Within r2SCAN+rVV10, Ca2ScO3 in Immm is found to have a shear modulus of 98 GPa and a Young's modulus E of 240 GPa. Li₄ZnSi in P6/mmm was studied in r2SCAN, where its shear modulus equals 41 GPa and its Young's modulus E equals 92 GPa. Y₂WO₆ in P2₁2₁2₁ was studied in r2SCAN, where its shear modulus equals 67 GPa and its Young's modulus E equals 174 GPa. Within r2SCAN+rVV10, ordered Cd₀.₅Zn₀.₅Se in P-4m2 is found to have a shear modulus of 20 GPa and a Young's modulus E of 55 GPa.